Calculated properties

When Zr6Ni16Ge7 in Fm-3m is calculated with r2SCAN, the ΔHf is -0.60 eV/atom. When Co9Fe2Ru in P-3m1, No. 164 is calculated with r2SCAN, the ΔHf is 0.03 eV/atom. We ran r2SCAN on HfZrO4 in P-1 and found that its ΔHf is -3.74 eV/atom. We ran r2SCAN on Lu2Zn4HfO4S5 in I-4m2 and found that its ΔHf is -2.21 eV/atom. When HfTe in P4/nmm is calculated with r2SCAN+D4, the ΔHf is -0.79 eV/atom. When Al3W in C2/m, No. 12 is calculated with r2SCAN, the ΔHf is -0.06 eV/atom. We ran r2SCAN on Ni5Ge3 in C2/c and found that its ΔHf is -0.27 eV/atom. We ran HSE06 on Ba2SnSr2Te5 in C2, No. 5 and found that its ΔHf is -1.63 eV/atom. When Al2AsMo2O12 in C2/c, No. 15 is calculated with PBE0, the ΔHf is -1.99 eV/atom. When NdTaO4 (neodymium tantalate) in P21/c, No. 14 is calculated with r2SCAN, the ΔHf is -3.38 eV/atom. When HfHo2Os2Re6Sc in P3m1, No. 156 is calculated with PBEsol, the ΔHf is -0.29 eV/atom. We ran r2SCAN on FeSeTe in P212121, No. 19 and found that its ΔHf is -0.16 eV/atom.